Computed values

formula; symmetry; functional; formation energy [eV/atom]
orthorhombic Ni2NaK3As4; No. 59; r2SCAN+rVV10; -0.5
SbSICl8; C2/m; r2SCAN+D4; -0.6